DFT results

VO2, sheet by r2SCAN (remark: doubtful) => net moment 0.33 μB per atom
RuCo2Cu [Imm2] by PBE => net moment 0.79 μB per atom
tetragonal MnNi2 [I4/mmm, No. 139] by WC => net moment 1.44 μB per atom
monoclinic caesium trivanadate (CsV3O8) [P21/m, No. 11] by r2SCAN => net moment 0.00 μB per atom